Computed values

Q: What does DFT (r2SCAN) give for HfNb$_{8}$Cd$_{9}$ (Amm2, no. 38)?
A: The formation energy is 0.1 eV per atom.

Q: What does DFT (r2SCAN) give for CaO?
A: The formation energy is -3.2 eV per atom.
In experiments on it, the formation enthalpy is -151.9 kcal/mol (cubic).

Q: What does DFT-PBEsol give for CoRu3B6 (P3m1)?
A: The formation energy is -0.3 eV per atom.

Q: What does DFT (r2SCAN) give for Fe$_{2}$GeS$_{4}$ (I$\bar{4}$2m, no. 121)?
A: The formation energy is -0.5 eV per atom.

Task: estimate the DFT (r2SCAN) result for PdH4 (I4/mmm).
Answer: formation energy 0.4 eV per atom

Q: What does hybrid DFT (HSE06) give for CaPt$_{2}$SnO$_{6}$ (P2/m, no. 10)?
A: The formation energy is -1.4 eV per atom.

Task: estimate the DFT (r2SCAN) result for SrRhAl$_{4}$Si$_{2}$ (R$\bar{3}$m, no. 166).
Answer: formation energy -0.5 eV per atom

Q: What does r2SCAN+U give for NiCr$_{2}$O$_{7}$ (P2$_{1}$/c, no. 14)?
A: The formation energy is -1.6 eV per atom.

Q: What does DFT (r2SCAN) give for Ni13O14 (R-3)?
A: The formation energy is -1.1 eV per atom.

Task: estimate the DFT (r2SCAN) result for Sr$_{2}$AgInAsPH$_{2}$ (Pmna, no. 53).
Answer: formation energy -0.7 eV per atom

Q: What does DFT (r2SCAN) give for MgHg$_{2}$Te$_{3}$ (Imm2, no. 44)?
A: The formation energy is -0.5 eV per atom.

Q: What does r2SCAN+rVV10 give for orthorhombic perovskite AgNbO$_{3}$ (Pbcm, no. 57)?
A: The formation energy is -2.1 eV per atom.

Task: estimate the DFT (r2SCAN) result for Nd$_{3}$WCr$_{2}$B$_{12}$ (Cmmm, no. 65).
Answer: formation energy -0.6 eV per atom

Q: What does DFT (r2SCAN) give for Ca3As2O6 (P-1)?
A: The formation energy is -2.5 eV per atom.

Task: estimate the DFT (r2SCAN) result for In3SnO6 (R-3).
Answer: formation energy -1.7 eV per atom

Q: What does DFT (r2SCAN) give for MnCo$_{2}$Al$_{3}$ (P4/mmm, no. 123)?
A: The formation energy is -0.5 eV per atom.

Q: What does r2SCAN+rVV10 give for PdPt$_{2}$P$_{6}$ (Pnnm, no. 58)?
A: The formation energy is -0.6 eV per atom.

Q: What does r2SCAN+rVV10 give for K$_{5}$(O$_{2}$)Br$_{3}$ (Pcca, no. 54)?
A: The formation energy is -1.7 eV per atom.

Q: What does r2SCAN+U give for Tl4TiSnO6 (P21/c)?
A: The formation energy is -1.7 eV per atom.

Q: What does hybrid DFT (HSE06) give for PrTaO4 (C2/c)?
A: The formation energy is -3.3 eV per atom.

Q: What does DFT-PBEsol give for Cs$_{3}$KO (P6$_{3}$/mmc, no. 194)?
A: The formation energy is -0.7 eV per atom.

Task: estimate the HSE06+D3 result for (SF$_{3}$)(BF$_{4}$) (R3m, no. 160).
Answer: formation energy -2.3 eV per atom
When (SF3)(BF4) (phase not stated) is measured, the formation enthalpy is -2025 kJ/mol (298 K).

Q: What does r2SCAN+rVV10 give for Pm3S4 (I-42d)?
A: The formation energy is -2.4 eV per atom.

Q: What does DFT (r2SCAN) give for La2Ni2I (P-6m2)?
A: The formation energy is -0.8 eV per atom.

Q: What does DFT (r2SCAN) give for La3CI6 (P-1)?
A: The formation energy is -1.6 eV per atom.

Q: What does DFT (r2SCAN) give for Cs$_{6}$Te (Fd$\bar{3}$m, no. 227)?
A: The formation energy is -0.3 eV per atom.

Q: What does r2SCAN+U give for Nb$_{3}$V$_{5}$O$_{20}$ (P4/n, no. 85)?
A: The formation energy is -2.6 eV per atom.

Q: What does r2SCANh give for Cd$_{2}$SnGe$_{3}$Te$_{4}$Se$_{2}$ (R3m, no. 160)?
A: The formation energy is -0.3 eV per atom.

Task: estimate the DFT (r2SCAN) result for Ca$_{2}$Bi$_{2}$O$_{5}$ (P$\bar{1}$, no. 2).
Answer: formation energy -2.2 eV per atom

Task: estimate the DFT (r2SCAN) result for KCu3Sn2O6 (C2/m).
Answer: formation energy -1.3 eV per atom

Q: What does DFT (r2SCAN) give for BeZr6Cl12 (R-3)?
A: The formation energy is -1.9 eV per atom.

Task: estimate the DFT (r2SCAN) result for Ta$_{2}$V$_{3}$Si (P6$_{3}$/mmc, no. 194).
Answer: formation energy -0.4 eV per atom